Computed values

Compound; Symmetry; Case; Theory; Remark; Result
Zr-Pd-Ga compound ZrPd₅Ga; #123; -; r2SCAN meta-GGA; -; volume 16 Å³ per atom
thallium vanadium fluoride (TlVF₈); #38; +1% uniaxial strain along [001]; DFT (PBEsol); doubtful; hole conductivity effective mass (directional harmonic mean) 0.885 m_e